formula, symmetry, case, functional, remark, result
isolated neutral Sb–Au diatomic system, -, lowest-energy spin-unrestricted solution found, scalar-relativistic LDA, unlike r2SCAN's, net number of unpaired spins (0.4 Å apart) 0.00
H⁺ release from aqueous [Cu(H2O)4]⁺ yielding dissolved [Cu(OH)(H2O)] plus 2 H2O, -, -, ωB97M-V/SMD//B3LYP-D4 with 12 explicit outer waters, this method missed its lab check; the method's mean absolute error on like measurements is 1.6 log units, pKa at 25 °C 8.2; standard Gibbs energy of reaction at 25 °C 46.8 kJ/mol
N_O in a-InGaZnO4 (cooling rate 270 K/ps), -, "O site coordinated by one Ga (1.84 Å), two Zn (1.98, 2.15 Å) and one In (2.20 Å) in the pristine host", HISS, "a learned potential made the glass; not checked against measurements, and a related check on crystals missed; a single hole may be bound too weakly; one site in one model", effective correlation energy U 0.55 eV
polar dissociation of an isolated SiF2ClBr molecule to SiF2Br⁺ and Cl⁻ by electron impact, -, -, r2SCAN-D4//ωB97X-D3(BJ), not checked against measurements, thermochemical threshold energy at 0 K 9.70 eV
aqueous [Fe(SO3)(H2O)5]⁺, -, "octahedral, sextet, ligand bound by 1 O; ligand, in any protonation state: sulfite", ωB97M-V/SMD//B3LYP-D4 with no outer waters, -, Wiberg bond order from Fe to the ligand's O 0.61; lowest Wiberg bond order from Fe to water 0.17; highest Wiberg bond order from Fe to water 0.25
4H-SiC, -, "carbon vacancy complexed with substitutional fluorine on the carbon site, 4H polytype, charge 0, spin 1/2, on the quasi-cubic site of C and the quasi-cubic site of C, about C1 symmetry, nucleus: Si with 3 C at 1.88 to 1.96 Å and 1 Si at 2.43 Å, 2.96 Å from the atom with the most spin", DD-PBE0 on HSE06 geometries, the isotropic part lacks core polarization, isotropic ²⁹Si hyperfine coupling a -55.4 MHz; axial ²⁹Si hyperfine coupling b (A∥ = a + 2b) -3.19 MHz
Hf0.5Zr0.5O2 in the polar orthorhombic Pca2_1 phase, -, "(111)-oriented film at +1% biaxial strain, single Hf16Zr16O64 special quasirandom structure", PBEsol, not checked against measurements, lattice constant a 5.266 Å; lattice constant b 5.055 Å; lattice constant c 5.072 Å
clean Cu(111) surface, -, "reaction HfCp(NMe2)3 → Hf(C5H5)(NMe2)2* + NMe2* (HfCp(NMe2)3 = (cyclopentadienyl)tris(dimethylamido)hafnium) at a full inhibitor layer of trichloro(propyl)silane (bound by Si(nPr)Cl3 → SiC3H7Cl2* + Cl*; 2.0 per nm²), 1.48 nm² periodic slab, gas held at 10 Pa", transition-state theory on r2SCAN+rVV10, "not checked against measurements; an unconfirmed saddle; the inhibitors move aside, over an unknown barrier; with estimated vibrations", log10 of the prefactor of the reaction from the adsorbed state in s⁻¹ (250 °C) 9.8; log10 of the rate constant of the reaction from the adsorbed state in s⁻¹ (250 °C) -6.2
clean Si(001)-(2×1) with one subsurface Sb atom just below the reaction site, -, "reaction AsH3(g) → AsH2* + H* (dissociative adsorption) at the two atoms of one dimer (bare Si and bare Si), slab model with a 2.36 nm² lateral cell", HSE06-D3(BJ)//r2SCAN+rVV10, r2SCAN+rVV10 missed its lab check on barriers; its electronic state is in doubt, activation barrier (from the adsorbed state) 0.79 eV; transition-state energy (relative to the separated reactants) -0.41 eV; reverse barrier 1.91 eV
bare Rh(111), -, "Co atom (in C10H10Co2O4; bonded to 4 C, and to 3 Rh of the surface) of reacted dicobalt hexacarbonyl tert-butylacetylene (split into C10H10Co2O4 (on Rh) and 2 × CO (on Rh)), coverage 1.01 per nm²", PBEsol ΔSCF on r2SCAN+rVV10 geometries, "its lab check passed, but had no case like this; its calibration, in a metal, may not carry over; other products may be lower; less sure for a transition metal in a compound", "core-level Co 2p3/2 binding energy (from the Fermi level, calibrated to one measured line) 778.82 eV"
"Si(NHSiH3)(OSiH3)(OH)-OSiH3 + HF2⁻ reaction in water (Si–O cleavage, silicon oxynitride cluster model)", -, "1 M etchant, 3 more waters treated explicitly, associative channel", ωB97M-V/SMD//B3LYP-D4, this method missed its lab check, gas-phase electronic part of the Gibbs energy barrier at 25 °C -107.1 kJ/mol; continuum solvation part of the Gibbs energy barrier at 25 °C 75.5 kJ/mol; zero-point part of the Gibbs energy barrier at 25 °C 13.6 kJ/mol; thermal enthalpy part of the Gibbs energy barrier at 25 °C -2.9 kJ/mol; entropic (-TΔS) part of the Gibbs energy barrier at 25 °C 62.4 kJ/mol
clean Si(001)-(2×1), -, "reaction SiHCl3(g) → SiCl3* + H* (dissociative adsorption; SiCl3 goes to the Ge atom and H to the Si atom) at neighbouring atoms of two dimers in one row (bare Si and bare Ge), slab model with a 2.36 nm² lateral cell", r2SCAN+rVV10, not checked against measurements; the path was followed in a higher electronic state, reaction energy (from the separated reactants to the product) -2.05 eV
freestanding (110)-oriented monoclinic Hf0.5Zr0.5O2 (P21/c) thin film with a thickness of 8 cation layers, -, "hafnium planes alternating with zirconium planes, each surface carrying 3 NH in place of 3 O per 38 Å² cell", PBEsol on r2SCAN+rVV10 geometries, not checked against measurements, "surface energy (mean of both faces, relative to the crystal and free NH3 and H2O at 0 K) 2.73 J/m²; energy relative to the bulk monoclinic (P21/c) phase and free NH3 and H2O at 0 K 812.3 meV per cation; energy of the crystal that it was cut from relative to the bulk monoclinic (P21/c) phase 0.1 meV per cation; energy change from the bare film (per O replaced by NH, taking up NH3 and giving off H2O, negative if favorable) 1.013 eV"
Nb, Im-3m, substitutional phosphorus impurity, PBEsol, not checked against measurements, formation energy relative to that of P's most stable site 0.00 eV
"m-phase Hf0.5Zr0.5O2 (P21/c), Ge dopant at 3.12% of cation sites, non-charge-compensated O vacancies at 3.12% of O sites", -, "zero pressure, one Zr16Hf15GeO62 SQS", r2SCAN, not checked against measurements, computed band gap (counting any defect levels) 2.17 eV
"thermal ALD of Mo on Mo(321) from MoH2Cp2, then O3", -, "doses: 10 Pa for 2 s then 100 Pa for 10 s, with 5 s purges", a mean-field microkinetic model on optB88-vdW//rev-vdW-DF2 (worse than guessing on published processes), "this model missed its lab check; every site acts as a step edge in the model; the precursor already loosens a ligand as it lands; the model has no sink for the precursor's carbon, so any that stays limits growth; saturation is unsure, as dense layers rebuild the surface; no growth of Mo, with solid MoO2 favoured; that may be false, as this functional puts deposition too far uphill", net Mo growth per cycle (100 °C) 0.00 atoms/nm²
wurtzite AlN with 16.7% Ca and 16.7% Si on the cation sublattice, -, "(0001)-oriented film at +1% biaxial strain, single Al32Ca8Si8N48 special quasirandom structure", LDA, not checked against measurements, longitudinal sound speed along c at open circuit 9.55 km/s
clean Ru(0001) surface, -, "H2O adsorbed on a full inhibitor layer of 3-hexyne (bound by hexyne → C6H9* + ½ H2; 3.2 per nm²), 1.57 nm² periodic slab, gas held at 10 Pa", transition-state theory on r2SCAN+rVV10, this method missed its lab check on layers' densities and losses, "log10 of the equilibrium fractional coverage by the intact molecule, ignoring reactions (250 °C) -9.0"
AlN(10-10) (initially clean) + 3.2 HBr(ads) per nm², -, "removal of one surface atom as AlBr3(g), periodic surface cell, 0.93 nm² in area", rev-vdW-DF2//r2SCAN+rVV10, not checked against measurements; an upper bound, "removal energy (at the easiest site found, with any ligands taken from the surface) 7.16 eV"
Cl transfer from adsorbed cyclo[CH(SiCl2)CHCHCHCH] to the Si-terminated tetragonal MoSi2(112) surface to form adsorbed cyclo[CH(SiCl)CHCHCHCH], -, -, optB88-vdW//rev-vdW-DF2, not checked against measurements; the surface itself rearranges, reaction energy (each species adsorbed separately) -0.07 eV
formerly bare TiN(100) after exchanging 2.8 N per nm² for F at 3 F per N, -, "periodic surface cell, 0.71 nm² in area", r2SCAN+rVV10, "a rebuilt layer, which a real surface needn't reach", mean Bader charge before the modification (surface Ti bonded to 1 F of the added atoms) 1.82 e; mean Bader charge after the modification (surface Ti bonded to 1 F of the added atoms) 1.83 e; mean length of the intact back bonds to N before the modification (surface Ti bonded to 1 F of the added atoms) 2.098 Å; mean length of the intact back bonds to N after the modification (surface Ti bonded to 1 F of the added atoms) 2.072 Å
the reaction NH3* + Cl* → NH2* + HCl* on Si-terminated IrSi(011) (axes b < a < c), -, -, rev-vdW-DF2, -, N-H distance in the transition state (breaking bond) 2.76 Å; H-Cl distance in the transition state (forming bond) 1.30 Å; magnitude of the transition state's imaginary frequency (rigid slab) 256 cm-1; net Bader charge on the adsorbate in the transition state -0.74 e; zero-point correction to the forward barrier -0.19 eV
fcc Rh(111) / Si-terminated fluorite NiSi2(111) junction, -, "lower crystal first, 13:7 ratio of surface cells, max. strain 2%, 5° between close-packed directions of adjacent crystals", r2SCAN, an idealized interface, net Bader charge per area of the lower Rh -5.1 e/nm²; net Bader charge per area of the upper NiSi2 5.1 e/nm²
a-In–Ga–Zn–O with cation ratio In:Ga:Zn = 2:2:1, -, "O atom (bonded to 1 In, 1 Ga and 1 Zn; 3.89 Å from the defect) at interstitial H (charge +1; as a hydroxyl; nearest metals Ga at 2.4 Å, In at 2.5 Å, Ga at 2.5 Å, Zn at 2.6 Å and Ga at 2.9 Å)", r2SCAN, "not checked against measurements; a learned potential made the glass; without the cell's charged background, about 0.2 eV higher per unit of positive charge; with the core hole its sign may differ", initial-state O 1s binding-energy shift (relative to its element's mean in the defect-free film) 0.24 eV; initial-state O 1s binding-energy shift (relative to the same atom without the defect) 0.09 eV